First-principles data

* SnGe in P-4m2, substitutional Sb on the Ge site (next to 2 Ge and 2 Sn), on 1 of 16 sublattice sites: AM05 density of states N(E) averaged over approximately EF ± 0.4 eV 0.159 states/eV per atom
* HfTa2SnSe8 in P2/m, neutral Ta on the Se site (next to 1 Sn and 2 Ta), 36-atom supercell: HSE06+D3(BJ) density of states N(E) averaged over approximately EF ± 0.4 eV 0.188 states/eV per atom
* Rh15Ir2Pt19 in P-1, two solute atoms far from each other: r²SCAN-L density of states N(E) averaged over approximately EF ± 0.4 eV 1.556 states/eV per atom
* La2Ag3CuAl4 in P-4m2: vdW-DF density of states N(E) averaged over approximately EF ± 0.4 eV 0.660 states/eV per atom
* NbW3S4Te4 in Pm, substitutional As on the S site (site 2 of 4), on 1 of 8 sublattice sites: optB88-vdW density of states N(E) averaged over approximately EF ± 0.4 eV 0.442 states/eV per atom
* Cu2C3S3 in P-1, substitutional Be on the Cu site (site 2 of 3), on 1 of 8 sublattice sites: hybrid DFT (HSE06) density of states N(E) averaged over approximately EF ± 0.4 eV 0.131 states/eV per atom
* CaNb6Sn6 in P6/mmm, substitutional Bi on the Sn site (site 2 of 3), on 1 of 18 sublattice sites: SCAN+rVV10 density of states N(E) averaged over approximately EF ± 0.4 eV 0.460 states/eV per atom
* Zr2WSi2 in P4/mbm, neutral W vacancy, 30-atom supercell: HISS density of states N(E) averaged over approximately EF ± 0.4 eV 0.281 states/eV per atom
* Pd7AuIn4 in Cm, intermediate pair: DFT (r2SCAN) density of states N(E) averaged over approximately EF ± 0.4 eV 0.323 states/eV per atom
* CaIrAl6 in P4/mmm: DFT (LDA) density of states N(E) averaged over approximately EF ± 0.4 eV 0.366 states/eV per atom
* MnPd9Au2 in P4/mmm: SCAN+rVV10 density of states N(E) averaged over approximately EF ± 0.4 eV 0.925 states/eV per atom, spin polarisation near the Fermi level -17.84 %, highest spin magnetic moment among all atomic sites 4.150 μ_B
* CaMg2Pd9 in P4/mmm: DFT (r2SCAN) density of states N(E) averaged over approximately EF ± 0.4 eV 0.778 states/eV per atom
* Cu3FeS4 in I-42m, Ga substituting for Fe, 1 in 4: DFT (LDA) density of states N(E) averaged over approximately EF ± 0.4 eV 0.639 states/eV per atom, spin polarisation near the Fermi level 16.18 %, net spin magnetisation per cell 7.937 μ_B, highest spin magnetic moment among all atomic sites 2.680 μ_B
* Ti3C2Si MAX phase: r²SCAN+rVV10 density of states N(E) averaged over approximately EF ± 0.4 eV 0.303 states/eV per atom
* Sc4IrAg3 in R-3m: LAK density of states N(E) averaged over approximately EF ± 0.4 eV 0.663 states/eV per atom
* beta-magnesium silver antimonide in P4/nmm: DFT (r2SCAN) density of states N(E) averaged over approximately EF ± 0.4 eV 0.127 states/eV per atom